Task: estimate the DFT-LDA result for a MoSSe monolayer stacked on a WSe2 monolayer in the AbA BaB configuration with its Se-Mo-S planes running upward (registry given bottom first, anions in caps, strained to a shared lattice constant a) (remark: not checked against measurements).
Answer: interlayer distance between facing atomic planes 3.066 angstrom, potential step ΔV (upper minus lower vacuum) -755.3 mV, interlayer shear mode (SM) frequency for rigid layers 20.8 cm^-1 and interlayer breathing frequency ωLB in the rigid-layer model 31.7 cm^-1

Q: What does PBEsol + non-self-consistent spin-orbit coupling on rescaled r2SCAN geometries give for a freestanding (111) thin film (t = 0.67 nm) of cubic iridium in Fm-3m, no. 225 (slab of 3 atomic layers, ordered N adlayer (7.8 atoms/nm²) on the top surface, 300 K, transport along [10-1]) (remark: not checked against measurements)?
A: The width-normalised ballistic conductance for a chemical potential shift of -0.2 eV is 10.9 G₀/nm, the width-normalised ballistic conductance for a chemical potential shift of -0.1 eV is 11.2 G₀/nm, the width-normalised ballistic conductance for a chemical potential shift of +0.1 eV is 10.2 G₀/nm and the width-normalised ballistic conductance for a chemical potential shift of +0.2 eV is 9.69 G₀/nm.

Q: What does r²SCAN give for a Ru_{C} center in orthorhombic dimolybdenum carbide in Pbcn, no. 60?
A: The Ru Bader charge is -0.83 e, the magnetic moment on the Ru atom is 0.0 μ_B, the defect relaxation volume is 13.6 Å3 and the d_min(Ru-Mo) is 2.26 angstrom.

Q: What does ωB97M-V//ωB97X-D3(BJ) give for the gas-phase dissociation SnH2(NMe3)⁻ (in loosely held pieces) → SnH(NMe3)⁻ (as loosely held pieces) + H (remark: not checked against measurements)?
A: The reaction energy for dissociation at 0 K is 2.66 eV.

Task: estimate the r2SCAN on r2SCAN+rVV10 geometries result for intact adsorbed (benzene)(1,3-cyclohexadiene)ruthenium on amorphous SiO2 with 4.1 OH per nm² (coverage 0.69 per nm²) (remark: one small patch, and a learned potential made the glass; the surface is metastable, as it has a lower form).
Answer: ΔE_vac (adsorbate-covered minus adsorbate-free surface) -0.22 eV

Task: estimate the r2SCAN + Boltzmann transport result for cubic AlLi2Pd in F-43m, no. 216 (remark: this method missed its lab check).
Answer: ρph(295 K) 7.47 μΩ cm, ρph(373 K) 9.76 μΩ cm and ρph(673 K) 18.3 μΩ cm

Q: What does rev-vdW-DF2 give for dissociation of adsorbed TiBr3 into TiBr2* and Br* on Si-terminated C54 TiSi2(111) (remark: this method missed its lab check)?
A: The ETS − EIS, with the adsorbed reactant as initial state is 0.14 eV.

Q: What does ωB97M-V//PBE0-D3(BJ) give for the gas-phase reaction CF2CCHCCF → CF2CCCCF + H?
A: The ΔrH(298 K) is 348.2 kJ/mol.

Q: What does r2SCAN-D4//ωB97X-D3(BJ) give for the gas-phase dissociative ionization e⁻ + HiPr-fmd → iPr-fmd⁺ (rearranged) + H + 2 e⁻ (parent molecule: N,N'-diisopropylformamidine)?
A: The Eth (thermochemical, 0 K) is 9.67 eV.

Task: estimate the HSE06-D3(BJ)//r2SCAN+rVV10 result for MoOF4 adsorbed on a full inhibitor layer of bis(dimethylamino)dimethylsilane (bound by SiMe2(NMe2)2 + H* → SiC4H12N* + C2H7N; 1.8 per nm²) on amorphous Al2O3 with 7.2×10¹⁴ OH/cm² (1.11 nm² supercell) (remark: not checked against measurements; includes a rearrangement of the surface; one patch of a glass that a learned potential made; the slab has a lower form).
Answer: molecular adsorption energy (negative if bound) -1.38 eV

Task: estimate the r²SCAN result for an O atom (bonded to 1 In, 1 Ga and 2 Zn; 3.01 Å from the defect) at interstitial H (charge -1; as H on metal; nearest metals Zn at 1.6 Å, In at 2.3 Å, In at 2.6 Å, Ga at 3.4 Å and In at 3.6 Å) in amorphous mixed oxide of indium, gallium and zinc in the atomic proportions 2:2:1 (remark: such values missed their lab check; a learned potential made the glass; usually not the lowest form at this charge).
Answer: ¹⁷O quadrupolar coupling constant C_Q 2.30 MHz and electric field gradient asymmetry parameter 0.69

Q: What does r2SCAN+rVV10 give for bis(cyclopentadienyl)dihydridomolybdenum adsorbed on a full inhibitor layer of acetic acid (bound by AcOH → C2H3O2* + ½ H2; 5.6 per nm²) on bare TiN(100) (1.78 nm² cell)?
A: The d(Mo_mol···H_inh), shortest is 2.94 angstrom, the Δz of the precursor's Mo from the undisturbed layer's top heavy atom, positive above it is 2.7 angstrom and the adsorbate net charge from Bader analysis is 0.04 e.

Q: What does r2SCAN+rVV10 give for Sc-substituted wurtzite GaN (66.7% cation-site substitution) (zero external stress, single Sc32Ga16N48 SQS cell, concerted ferroelectric switching via layered hexagonal geometry) (remark: not checked against measurements)?
A: The transition-state energy for polarization switching, relative to the initial polar state is 9.3 meV per formula unit and the energy of the switched state referenced to the as-built state, dopants staying on the same sites is 0.7 meV per formula unit.

Q: What does RPBE give for interstitial H in the Σ5 (210)[001] symmetric tilt GB of the L1_2 phase Al3Sc (1.12 nm² per solute atom) (remark: not checked against measurements)?
A: The Rice-Wang embrittlement energy per solute atom, signed negative for embrittlers and positive for cohesion enhancers, solute at its lowest-energy site on either fracture surface is -0.60 eV.

Task: estimate the r2SCAN with HSE06 band edges result for a Pt_{i} center in zinc blende gallium(III) arsenide (remark: a lower state may be missing; unreliable, as a larger cell changes the relaxation energy greatly).
Answer: mean phonon energy of the q → q − 1 electron-capture transition with q = +1 20 meV

Q: What does ωB97M(2)//PBE0-D3(BJ) give for the gas-phase reaction RhCp(CO)(CNMe) → RhCp(CNMe) + CO (CNMe: methyl isocyanide) (remark: not checked against measurements; a ground state's spin is unsure)?
A: The BDE at 298 K is 253.9 kJ/mol.

Q: What does r²SCAN give for a Hf atom (bonded to 5 O at 2.00 to 2.46 Å and 1 Mo at 3.46 Å; 2.5 Å into the monoclinic HfO2(010) from the electrode's outer plane) in a stack of monoclinic HfO2(010) between Mo(110) electrodes (remark: one small model of the interface)?
A: The ground-state atoms-in-molecules (AIM) charge on Hf is 2.35 e and the core-hole-induced increase in on-site electron occupation for bands within about 1 eV of EF is 0.47.

Task: estimate the HSE06-D3(BJ)//r2SCAN+rVV10 result for the reaction CH3* + H* → CH4(g) (recombinative desorption) at the two atoms of one dimer (Ge-CH3 and Ge-H) on otherwise uncovered germanium (001) surface with 2×1 periodicity (2.56 nm² surface cell) (remark: not checked against measurements).
Answer: reaction energy ΔEr to the isolated products 0.85 eV, reaction energy to the adsorbed products, before desorption 0.87 eV and desorption energy of the volatile product -0.02 eV

Q: What does r2SCAN-D4//PBE0-D3(BJ) give for the gas-phase reaction SiH3(NCO) → SiH2 + HNCO (remark: not checked against measurements; the saddle lies below the separated products)?
A: The single-step barrier height in enthalpy at 298 K is 310.8 kJ/mol.

Task: estimate the r2SCAN on r2SCAN+rVV10 geometries result for a free-standing (011) slab of monoclinic (P21/c) HfO2 with 8 cation layers (both in-plane lattice parameters strained by +1.5%, bare faces) (remark: not checked against measurements).
Answer: γ_surf (mean of both faces, relative to the equally strained crystal) 1.69 J m⁻², energy with respect to strain-free monoclinic bulk (P21/c) 514.3 meV per cation, excess energy of the equally strained parent bulk over the zero-strain bulk monoclinic polymorph (P21/c) 8.8 meV per cation and absolute value of the vacuum-level discontinuity across the film 0.00 eV

Q: What does r²SCAN give for cleavage through a sheet of Sn on Si sites in the (111) plane of Si in Fd-3m (1.95 Sn per nm² or 1 per 4 primitive cells of the plane, neutral cell, cut between atomic planes 2.36 Å apart) (remark: not checked against measurements; may depend on the slab's thickness; less certain, as the guest may lift the face's reconstruction)?
A: The change in relaxed work of separation per Sn atom (bulk-to-surface segregation energy, negative if embrittling) is -0.78 eV, the relative shift of the relaxed separation work from the pure-crystal value is -8.0 % and the Griffith work of fracture after relaxation (both fracture surfaces together) is 2.79 J m⁻².

Task: estimate the rev-vdW-DF2 with HSE06 band edges result for a vanadium-on-carbon substitution in zinc blende silicon carbide (each chemical potential set to the energy per atom of the pure element) (remark: not checked against measurements).
Answer: formation energy ΔEf with the Fermi level at the center of the bandgap 5.90 eV and stable charge state q at midgap EF 2 e

Q: What does B3LYP-D4/C-PCM with no outer waters give for [RuO(O2)(OH)3]⁻ in aqueous solution (trigonal bipyramidal, triplet, ligand bound by 1 O; ligand, in any protonation state: peroxide) (remark: a ligand is largely a radical, so the oxidation state is only formal)?
A: The O–H bond length for the most positively charged H is 0.976 angstrom, the zero-point energy is 130.7 kJ/mol and the coordination number of the Ru center is 5.

Q: What does r2SCAN-D4//ωB97X-D3(BJ) give for the gas-phase ion-pair formation e⁻ + Ru(dmae)2 → Ru(dmae)⁺ + dmae⁻ + e⁻ (dmae: 2-dimethylaminoethoxo) (remark: not checked against measurements; a ground state's spin is unsure)?
A: The Eth (thermochemical, 0 K) is 9.00 eV.